crystal  symmetry  system  functional  remark  result
monoclinic HfO₂  P2₁/c, No. 14  In-N pair (In_{Hf}–N_{O}), charge +1, spin 1/2, on the O site with 3 Hf at a mean 2.08 Å, about C1 symmetry, nucleus: Hf with 6 O at 2.05 to 2.24 Å and 1 N at 2.25 Å, 2.25 Å from the atom with the most spin  DD-PBE0 on HSE06 geometries  the isotropic part lacks core polarization  isotropic hyperfine coupling constant of ¹⁷⁷Hf -16.0 MHz; ¹⁷⁷Hf anisotropic hyperfine parameter b (A∥ = a + 2b) -0.82 MHz
bare Ta(110)  -  C atom (in C14H17Ru; bonded to 2 H and 2 C; one of 2 alike) of reacted Ru(EtCp)2 (split into C14H17Ru (on Ta) and H (on Ta)), coverage 0.81 per nm²  r2SCAN+rVV10  other products may be lower  length of the shortest carbon–hydrogen bond 1.09 angstrom; maximum C–H bond length 1.10 angstrom; smallest bond length d(C–C) 1.51 angstrom; largest bond length d(C–C) 1.52 angstrom; height along the surface normal, measured from the adsorbate-free slab's topmost heavy atom 4.2 angstrom